Within r²SCAN, Mg2InGa8 (P4/mmm) is found to have a mean atoms-in-molecules (AIM) charge on Mg of 1.58 e, a mean atoms-in-molecules (AIM) charge on In of 0.25 e and a mean atoms-in-molecules (AIM) charge on Ga of -0.43 e.
MgZr2O5 (Cmcm) was studied in r²SCAN, where its second-order elastic constant C44 equals 57.5 GPa, its second-order elastic constant C55 equals 78.2 GPa and its second-order elastic constant C66 equals 33.7 GPa.